| compound | method | remark | result |
|---|---|---|---|
| Fm-3m Co2FeAl(110) on Pm-3m SrTiO3(110) | r2SCAN+rVV10 with HSE06 band edges | this method failed a lab check: a barrier's change between two metals on one substrate | barrier height ΦBn 0.197 eV; barrier height ΦBp 3.14 eV |
| PrMg₂(110)/cubic CdSe(110) contact | r2SCAN+rVV10 with HSE06 band edges | this method failed a lab check: a barrier's change between two metals on one substrate; 4f levels left out | barrier height ΦBn -0.328 eV; barrier height ΦBp 1.72 eV |
| Ru(0001)–single-layer arsenene interface | r2SCAN+rVV10 with HSE06 band edges | the sheet didn't stay whole; this method failed a lab check: a barrier's change between two contacts, against spectra | barrier height ΦBn 0.838 eV; barrier height ΦBp 1.27 eV |
| Cu(100)/Ga₂AsP(001) [zincblende (100)] contact, coincidence cell 4 | r2SCAN+rVV10 with HSE06 band edges | this method failed a lab check: a barrier's change between two metals on one substrate | barrier height ΦBn 1.13 eV; barrier height ΦBp 0.627 eV |
| GaN–Hf₀.₇Sc₀.₃O₁.₃₅N₀.₃₄ interface | r2SCAN with hybrid band edges | a learned potential made the glass; this method failed a lab check: barrier for electrons | conduction-edge offset (Hf₀.₇Sc₀.₃O₁.₃₅N₀.₃₄ relative to GaN) 1.23 eV |
| La on CdZnTe2(110) | r2SCAN with HSE06 band edges | this method failed a lab check: a barrier's change between two contacts on one III–V crystal; this method failed a lab check: a barrier's change between two nitrides or other such compounds on Si or Ge | barrier height ΦBn 0.0332 eV; barrier height ΦBp 1.44 eV |
| WSi₂(101)/Sr₃P₂O₈(011̄5) contact, coincidence cell 2 | r2SCAN+rVV10 with HSE06 band edges | this method failed a lab check: a barrier's change between two metals on one substrate | barrier height ΦBn 3.03 eV; barrier height ΦBp 4.50 eV |
| Fm-3m ScS(100) on Fm-3m NaF(100) | r2SCAN+rVV10 with HSE06 band edges | this method failed a lab check: a barrier's change between two metals on one substrate | barrier height ΦBn 2.71 eV; barrier height ΦBp 6.12 eV |
| Fm-3m Ni(110) on Fm-3m CaO(100), fit 2 | r2SCAN+rVV10 with HSE06 band edges | this method failed a lab check: a barrier's change between two metals on one substrate | barrier height ΦBn 2.30 eV; barrier height ΦBp 3.01 eV |
| Zr(0001)/Li₂O(111) contact, coincidence cell 2 | r2SCAN+rVV10 with HSE06 band edges | this method failed a lab check: a barrier's change between two metals on one substrate | barrier height ΦBn 3.80 eV; barrier height ΦBp 2.87 eV |
| Fe₃Si(100)/AlInN₂(100) [wurtzite (11-20)] contact | r2SCAN+rVV10 with HSE06 band edges | this method failed a lab check: a barrier's change between two metals on one substrate | barrier height ΦBn 0.752 eV; barrier height ΦBp 1.76 eV |
| ZrSi₂(010)/SiO₂(001) [P4₁2₁2] contact | r2SCAN+rVV10 with HSE06 band edges | this method failed a lab check: a barrier's change between two metals on one substrate | barrier height ΦBn 3.10 eV; barrier height ΦBp 4.45 eV |
| TiAl₃(001)/Gd₃NbO₇(010) contact | r2SCAN+rVV10 with HSE06 band edges | this method failed a lab check: a barrier's change between two metals on one substrate; 4f levels left out | barrier height ΦBn 1.33 eV; barrier height ΦBp 2.93 eV |
| Ge(111) covered by LuSi | r2SCAN with HSE06 band edges | - | barrier height ΦBn 0.455 eV; barrier height ΦBp 0.198 eV |
| Fm-3m Ag(111) on P-3m1 Ag2BaS2(0001) | r2SCAN+rVV10 with HSE06 band edges | this method failed a lab check: a barrier's change between two metals on one substrate | barrier height ΦBn 0.619 eV; barrier height ΦBp 1.37 eV |
| 4H-SiC–Sc₂Ti₂O₇ interface | r2SCAN with hybrid band edges | a learned potential made the glass; this method failed a lab check: barrier for electrons | conduction-edge offset (Sc₂Ti₂O₇ relative to 4H-SiC) -0.204 eV |
| InAlP₂(001) covered by Sc | r2SCAN with HSE06 band edges | this method failed a lab check: a barrier's change between two contacts on one III–V crystal; this method failed a lab check: a barrier's change between two nitrides or other such compounds on Si or Ge | barrier height ΦBn 0.632 eV; barrier height ΦBp 1.60 eV |
| P63/mmc Hf(0001) on Pna21 BiInO3(100) | r2SCAN+rVV10 with HSE06 band edges | this method failed a lab check: a barrier's change between two metals on one substrate | barrier height ΦBn 1.95 eV; barrier height ΦBp 1.89 eV |
| Fm-3m Pt(100) on Fm-3m CaS(100) | r2SCAN+rVV10 with HSE06 band edges | this method failed a lab check: a barrier's change between two metals on one substrate | barrier height ΦBn 1.38 eV; barrier height ΦBp 2.02 eV |
| monolayer GeS on Td-WTe2 | r2SCAN+rVV10 with HSE06 band edges | this method failed a lab check: a barrier's change between two contacts, against spectra | barrier height ΦBn 1.58 eV; barrier height ΦBp 0.824 eV |
| Cu(110)/CdGeAs₂(110) contact, coincidence cell 2 | r2SCAN+rVV10 with HSE06 band edges | this method failed a lab check: a barrier's change between two metals on one substrate | barrier height ΦBn 0.0139 eV; barrier height ΦBp 0.440 eV |
| Au(111)/La₃TaO₇(110) contact | r2SCAN+rVV10 with HSE06 band edges | this method failed a lab check: a barrier's change between two metals on one substrate | barrier height ΦBn 3.07 eV; barrier height ΦBp 1.86 eV |
| Li(110)/Y₃Al₅O₁₂(110) contact | r2SCAN+rVV10 with HSE06 band edges | this method failed a lab check: a barrier's change between two metals on one substrate | barrier height ΦBn 1.34 eV; barrier height ΦBp 4.91 eV |
| Fm-3m Ag(111) on P63/mmc Al5C3N(0001) | r2SCAN+rVV10 with HSE06 band edges | this method failed a lab check: a barrier's change between two metals on one substrate | barrier height ΦBn 0.844 eV; barrier height ΦBp 1.46 eV |